Simulation summary

Calculations on serpentine Ni₃Ge₂O₅(OH)₄ (space group P31m, trigonal) with r2SCAN+U+rVV10 yield an enthalpy of formation of -1.4 eV atom⁻¹.
Calculations on the yttrium bismuth selenide Y₄BiSe₂ (space group Cmcm, orthorhombic) with r2SCAN+rVV10 yield an enthalpy of formation of -1.5 eV atom⁻¹.